DFT results

O at the Σ5 (210)[001] symmetric tilt grain boundary in fcc Al, one solute atom per 0.89 nm² / r²SCAN (remark: not checked against measurements) / ΔE_seg,FS from interstitial bulk Al, minimum-energy site on either fracture surface, negative if bound -0.54 eV